DFT (r2SCAN) predicts that a Ga atom (neighbours O at 1.86, 1.91, 1.93, 1.95 and 2.17 Å; nearest metal Ga at 2.76 Å) in InGaZnO4 in the amorphous phase (defect-free, quenched sample 8) (remark: not checked against measurements; a learned potential made the glass) has a Ga 1s binding energy shift without final-state effects, relative to the Ga average in the defect-free film of 0.29 eV.